Calculated properties

Within HSE, Co incorporated on the Cu sublattice in Cu2BaO2 in I4_1/amd, tetragonal (substituted fraction x = 1/12) is found to have a computed maximum bandgap in the neighbourhood of the Fermi energy of 1.802 eV, a computed energy separation between the highest filled and lowest empty states of 1.802 eV, a total spin magnetic moment of the cell of 2 Bohr magnetons and a maximum site-projected spin moment of 1.997 Bohr magnetons.